tetragonal Mg4HgO5 (I4/m, tetragonal); HSE06; CBM effective mass: 0.32 m₀
Cu2B2S3Se (C2); TASK; CBM effective mass: 0.42 m₀
monoclinic LiVO3 (Cm, monoclinic); r²SCAN; CBM effective mass: 1.97 m₀
KNaS2O5 (P21/m); r²SCAN; CBM effective mass: 1.75 m₀
BeZnSi2As4 (I-4); PBEsol (remark: doubtful); CBM effective mass: 0.30 m₀
monoclinic PbSn5Te6 (C2/m, monoclinic); HSE06 (remark: doubtful); CBM effective mass: 0.12 m₀
hexagonal NaAlNH (P6_3mc, hexagonal); MN15-L; CBM effective mass: 0.34 m₀
monoclinic Ba2CaPbS4 (P2/m, monoclinic); PBEsol (remark: doubtful); CBM effective mass: 0.47 m₀
monoclinic Bi4SeTe5 (C2/m, monoclinic); r²SCAN+D3(BJ); CBM effective mass: 0.12 m₀
rhombohedral KRb3BeP2 (R3m, rhombohedral); PBEsol; CBM effective mass: 0.29 m₀
orthorhombic SrCaMgP2 (Cmc2_1, orthorhombic); HISS; CBM effective mass: 0.36 m₀
rhombohedral ZrSn3S7Se (R3m, rhombohedral); r²SCAN; CBM effective mass: 0.44 m₀
tetragonal FrRbK2OI2 (I4mm, tetragonal); r²SCAN+D3(BJ); CBM effective mass: 0.34 m₀
Pb5Se4Te (I4/mmm); BEEF-vdW; CBM effective mass: 0.15 m₀
rhombohedral MgCdO2 (R3m, rhombohedral); PBEsol; CBM effective mass: 0.18 m₀
tetragonal Cd2Zn3Te5 (I-4m2, tetragonal); r²SCAN+D3(BJ); CBM effective mass: 0.11 m₀